{"formula": "gaseous Pt(O2CH)2", "case": "name: bis(formato)platinum", "xc": "ωB97X-D3(BJ)", "Hirshfeld charge on the Pt atom [e]": 0.41, "Hirshfeld charge on each formato ligand [e]": -0.20}
{"formula": "clean molybdenum (110) surface", "case": "reaction [C3H5O]* + MoCl5 → Cl* + [C3H5O]MoCl4* at a full inhibitor layer of acetone (bound by acetone → C3H5O* + ½ H2; 4.6 per nm²), 1.54 nm² cell, gas at 10 Pa", "xc": "transition-state theory on r2SCAN+rVV10", "remark": "not checked against measurements; each molecule is taken to wait as the bound ion; from a constrained structure, not a true saddle; the adsorbed precursor is ionized, so this holds only at about one per cell; the top may be a constrained point on the way into the layer; with estimated vibrations", "Arrhenius activation energy of the reaction from the adsorbed state (400 °C) [eV]": 0.29, "log10 of the prefactor of the reaction from the adsorbed state in s⁻¹ (400 °C)": 12.0, "log10 of the rate constant of the reaction from the adsorbed state in s⁻¹ (400 °C)": 9.8, "log10 of the forward rate per site in s⁻¹, ignoring the reverse reaction (400 °C)": 4.1}
{"formula": "gaseous Mo(CO)(CNMe)", "case": "name: carbonyl(methyl isocyanide)molybdenum", "xc": "CCSD(T)//ωB97X-D3(BJ)", "remark": "not checked against measurements; a ground state's spin is unsure", "vertical electron affinity [eV]": 0.86, "adiabatic electron affinity [eV]": 1.31}
{"formula": "P63mc phase of GaN incorporating 1.2×10²¹ Ge atoms per cm³ in place of 2.78% of its N atoms", "case": "periodic array of neutral dopants, at the undoped r2SCAN lattice, no spin-orbit coupling", "xc": "LAK on r2SCAN geometries", "remark": "not checked against measurements", "band velocity relative to the undoped band's (corrected for the array's band folding, valence band, at the level that one hole per dopant would reach)": 0.96, "spectral weight kept by the unfolded band (valence band, at the level that one hole per dopant would reach) [%]": 69, "share of the band on Ge (valence band, at the level that one hole per dopant would reach) [%]": 0.4, "share of the band on the replaced atom before doping (valence band, at the level that one hole per dopant would reach) [%]": 2.1}
{"formula": "Si(001)-(2×1):H surface with SB steps of the nonrebonded type, bare only at the reaction site", "case": "reaction SiH2Cl* + H* → SiH2* + HCl(g) (elimination from an adsorbed fragment; the group's Cl leaves with the other site's H) at two neighbouring atoms of a step's edge (Si-SiH2Cl and Si-H), 4.73 nm² cell", "xc": "HSE06-D3(BJ)//r2SCAN+rVV10 with a CCSD(T) cluster correction", "remark": "not checked against measurements; a lower path may exist; the path's product lies well above the lowest", "reverse barrier (from the adsorbed products) [eV]": 0.00}
{"formula": "gaseous Mo(CO)(PF3)⁻", "case": "doublet, anion of: carbonyl(trifluorophosphine)molybdenum", "xc": "B2GP-PLYP-D3(BJ)//ωB97X-D3(BJ)", "electronic energy of the quartet relative to the doublet [eV]": 0.35}
{"formula": "clean tungsten (110) surface", "case": "tetrakis(dimethylamido)hafnium adsorbed on a full inhibitor layer of butanal (bound by butanal → C4H7O* + ½ H2; 4.0 per nm²), 1.48 nm² cell, gas at 10 Pa", "xc": "transition-state theory on optB88-vdW//r2SCAN+rVV10", "remark": "not checked against measurements; with estimated vibrations", "log10 of the equilibrium fractional coverage by the intact molecule, ignoring reactions (250 °C)": -7.4}
{"formula": "amorphous Al2O3 with 7.2 OH per nm²", "case": "inhibitor layer of acetylacetone (enol) (bound by Hacac + OH* → C5H7O2* + H2O), 1.11 nm² cell, 0.9 molecules per nm²", "xc": "r2SCAN+rVV10", "remark": "one patch of a glass that a learned potential made; the slab has a lower form", "highest occupied level of the slab (relative to vacuum) [eV]": -5.72, "lowest unoccupied level of the slab (relative to vacuum) [eV]": -1.92}
{"formula": "H-covered hcp Ru(10-10), coverage of one H atom per surface cell", "case": "cut with its top layer 0.78 Å above the next, 92 Å² surface cell", "xc": "r2SCAN + Boltzmann transport", "remark": "this method missed its lab check", "diffuseness 1 - p of electron scattering (share of drift momentum lost, 0 if specular)": 0.553, "added resistivity times thickness per surface of a thick film (averaged over current directions) [μΩ cm nm]": 3.74, "added resistivity times thickness per surface of a thick film (current along [1-210]) [μΩ cm nm]": 4.40, "added resistivity times thickness per surface of a thick film (current along [0001]) [μΩ cm nm]": 3.06, "diffuse-scattering cross-section per defect [Å²]": 9.1, "rise in resistivity times thickness over the clean surface's, scaled to one defect per nm² [μΩ cm nm]": 0.62}
{"formula": "monoclinic HfO2 (P21/c) alloyed with Ce at 6.25% of the metal sites", "case": "clamped to the polar phase's (001) plane at +2% biaxial strain, in its own lowest orientation, one quasi-random Hf30Ce2O64 cell", "xc": "DFT (LDA)", "remark": "not checked against measurements", "shortest edge of the pseudocubic cell [Å]": 5.100, "middle edge of the pseudocubic cell [Å]": 5.106, "longest edge of the pseudocubic cell [Å]": 5.304}
{"formula": "N on O's site in amorphous In-Ga oxide (In:Ga = 3:1)", "case": "at an O site originally bonded to In at 2.14 Å, In at 2.19 Å, In at 2.28 Å, Fermi level at the conduction band minimum, against ½N2 and ½O2", "xc": "hybrid DFT (HSE06)", "remark": "a learned potential made the glass; not checked against measurements, and a related check on crystals missed; one site in one model", "formation energy (charge +1) [eV]": 4.76, "formation energy (charge -1) [eV]": 4.20}
{"formula": "amorphous Ga-Zn oxide (Ga:Zn = 2:1)", "case": "O atom (bonded to 2 Ga and 1 Zn; 3.85 Å from the defect) at an O vacancy holding two H (charge 0; as two H on metals; the missing O was bonded to 3 Ga; nearest metals Ga at 1.9 Å, Ga at 2.0 Å, Ga at 2.4 Å, Ga at 3.3 Å and Ga at 3.4 Å)", "xc": "LAK on r2SCAN geometries", "remark": "such values missed their lab check; a learned potential made the glass", "quadrupole coupling C_Q of ¹⁷O [MHz]": 4.09}